Calculated properties

We ran r²SCAN+rVV10//rev-vdW-DF2 on Ni(Me-amd) adsorbed on Al/Ni-terminated NiAl(110) precovered with 12.8 Al per nm² (0.94 nm² cell, Me-amd: N,N'-dimethylacetamidinate) (remark: the same calculation in rev-vdW-DF2 missed its lab check on clean surfaces) and found that its formation energy referenced to solid Ni and gas-phase CH₄, NH₃ and H₂ is 2.64 eV and its adsorption energy difference from the bare surface (positive if weaker) is -1.95 eV. When ZrCl₄ on clean InP(110) (molecular adsorption, coverage 0.68 nm⁻²) is calculated with r²SCAN+rVV10, the total Bader charge summed over the adsorbate atoms, net of nuclear charge is -0.30 e and the adsorption-induced change in vacuum level, ΔE_vac is 0.45 eV.